Simulation summary

| formula | symmetry | system | functional | remark | electronic density of states near the Fermi level (within about 0.2 eV) [states/eV per atom] |
|---|---|---|---|---|---|
| TiWCu(100) | P4/nmm | t_film = 7.8 Å | LDA | - | 0.996 |
| BaHfAu2Ga2(11-20) | P-6m2 | t_film = 8.9 Å | PBEsol | - | 0.776 |
| Au6Ag2Zn3 | C2/m | (100) surface, 9.2 Å film | optB88-vdW | doubtful | 0.353 |
| SrMgPd2(11-20) | R-3m | t_film = 13.5 Å | LDA | - | 0.440 |